First-principles data

Calculations on C_i near the SiO<sub>2</sub>/4H-SiC(11-20) interface (on the amorphous SiO<sub>2</sub> side of interface 2 at 0.7 Å, 1 C + 1 O neighbours in the +2 state and 1 O + 2 Si in the -2 state) with HISS (remark: one site in one model; shallow levels aren't counted; includes a wider rearrangement of the stack) yield an equilibrium charge state for E<sub>F</sub> = E<sub>VBM</sub> of 4H-SiC of 2 e and a stable charge q for a Fermi energy at the 4H-SiC conduction-band edge of -1 e.